DFT results

r²SCAN+rVV10 predicts that Rb2HfBr6 (space group I4/m) has a formation energy of -1.9 eV/atom. r²SCAN+rVV10 predicts that RbClF2 (space group R-3m) has a formation energy of -1.9 eV/atom. r²SCAN predicts that Rb2ScNpO6 (space group Fm-3m) has a formation energy of -2.8 eV/atom. r²SCAN predicts that URuGe (space group Pnma) (nonmagnetic calculation) has a formation energy of -0.4 eV/atom. r²SCAN gives CsNbMoO6 (space group Cc) a formation energy of -2.5 eV/atom. r²SCAN+D4 gives Ga4(NH3)(NH2)Cl9 (space group P1) a formation energy of -1.0 eV/atom. r²SCAN gives YCuGe (space group P63/mmc) a formation energy of -0.8 eV/atom. r²SCAN predicts that SrAlSi (space group P63/mmc) has a formation energy of -0.5 eV/atom.